Task: estimate the r2SCAN+rVV10 result for CaY2Te3 [Immm, No. 71].
Answer: interband ε2 (3 eV) 2.0 and interband ε2 (5 eV) 7.7